According to PET-MAD-S 1.6+D3(BJ) (machine-learned potential), HHgCl3 (P-1) (at 1.5 GPa) has a lowest zone-center optical phonon frequency (negative if imaginary) of 25.96 cm-1.

At the r2SCAN meta-GGA level, PtPdIn (C2/m, No. 12) shows a minimum first-shell distance around Pd of 2.743 Å and a maximum first-shell Pd–neighbour separation r_max of 3.027 Å.